LAK on r2SCAN geometries run on Tl-doped ZnO (P63mc, 1.39% of Zn sites substituted, 5.9×10²⁰ cm⁻³), neutral dopants on a regular lattice, r2SCAN cell of the dopant-free crystal, SOC off (remark: not checked against measurements; its carriers are neither clearly free nor bound; the conduction band edge is ill-defined) finished: shift on doping of the lowest level into which the conduction band edge splits (majority spin) = -0.430 eV, spectral weight of the lowest level into which the conduction band edge splits (majority spin) = 65 %, shift on doping of the second-lowest level into which the conduction band edge splits (majority spin) = 0.586 eV, spectral weight of the second-lowest level into which the conduction band edge splits (majority spin) = 34 %
r2SCAN meta-GGA run on 4H polytype of SiC (P6₃mc) with lead substituted for 6.25% of its silicon atoms (3.0×10²¹ dopants per cm³), periodic supercell, dopant charge state q = 0, h site next to 4 C, undoped r2SCAN cell parameters, site point group 3m, SOC not included (remark: not checked against measurements; another form is close in energy, and other methods may prefer it) finished: shift on doping of the lowest level into which the conduction band edge splits = -0.140 eV, spectral weight of the lowest level into which the conduction band edge splits = 22 %, shift on doping of the second-lowest level into which the conduction band edge splits = 0.083 eV, spectral weight of the second-lowest level into which the conduction band edge splits = 31 %, shift on doping of the third-lowest level into which the conduction band edge splits = 0.407 eV, spectral weight of the third-lowest level into which the conduction band edge splits = 29 %
LAK on r2SCAN+rVV10 geometries run on 2H-MoS2 (P63/mmc) with F on 2.08% of the S sites (7.7×10²⁰ cm⁻³), bulk layered crystal, periodic array of neutral dopants, at the undoped r2SCAN+rVV10 lattice, site symmetry m, no spin-orbit coupling (remark: not checked against measurements; another form is close in energy, and other methods may prefer it) finished: shift on doping of the lowest level into which the conduction band edge splits (minority spin) = -0.091 eV, spectral weight of the lowest level into which the conduction band edge splits (minority spin) = 16 %, shift on doping of the second-lowest level into which the conduction band edge splits (minority spin) = 0.009 eV, spectral weight of the second-lowest level into which the conduction band edge splits (minority spin) = 79 %
r2SCAN meta-GGA run on 4H polytype of SiC (P6₃mc) with oxygen substituted for 6.25% of its carbon atoms (3.0×10²¹ dopants per cm³), periodic array of neutral dopants, hexagonal site beside 4 Si, at the undoped r2SCAN lattice, site symmetry m, no SOC (remark: not checked against measurements; the structure may be peculiar to so small a cell; another form is close in energy, and other methods may prefer it; the conduction band edge is ill-defined) finished: shift on doping of the lowest level into which the conduction band edge splits = -2.505 eV, spectral weight of the lowest level into which the conduction band edge splits = 9 %, shift on doping of the second-lowest level into which the conduction band edge splits = -0.214 eV, spectral weight of the second-lowest level into which the conduction band edge splits = 19 %, shift on doping of the third-lowest level into which the conduction band edge splits = 0.104 eV, spectral weight of the third-lowest level into which the conduction band edge splits = 44 %
TASK on r2SCAN geometries run on AlAs (space group F-43m) doped with C to 1.4×10²¹ cm⁻³ (6.25% substitution of Al), neutral dopants on a regular lattice, r2SCAN cell of the dopant-free crystal, SOC off (remark: not checked against measurements) finished: shift on doping of the lowest level into which the conduction band edge splits (majority spin) = -0.100 eV, spectral weight of the lowest level into which the conduction band edge splits (majority spin) = 89 %, shift on doping of the second-lowest level into which the conduction band edge splits (majority spin) = 1.274 eV, spectral weight of the second-lowest level into which the conduction band edge splits (majority spin) = 9 %
r2SCAN meta-GGA run on cubic SrTiO3 (Pm-3m) with a 3.7% W fraction on the Ti sublattice (6.2×10²⁰ cm⁻³), neutral dopants on a regular lattice, r2SCAN cell of the dopant-free crystal, SOC off (remark: not checked against measurements) finished: shift on doping of the lowest level into which the conduction band edge splits = -0.046 eV, spectral weight of the lowest level into which the conduction band edge splits = 70 %, shift on doping of the second-lowest level into which the conduction band edge splits = 0.114 eV, spectral weight of the second-lowest level into which the conduction band edge splits = 28 %
r2SCAN meta-GGA run on MgZnO2 (Pmc21) with Ge on 6.25% of the Mg sites (1.3×10²¹ cm⁻³), ordered alloy, periodic array of neutral dopants, at the undoped r2SCAN lattice, no spin-orbit coupling (remark: not checked against measurements; the conduction band edge is ill-defined) finished: shift on doping of the lowest level into which the conduction band edge splits = -1.407 eV, spectral weight of the lowest level into which the conduction band edge splits = 27 %, shift on doping of the second-lowest level into which the conduction band edge splits = 0.441 eV, spectral weight of the second-lowest level into which the conduction band edge splits = 70 %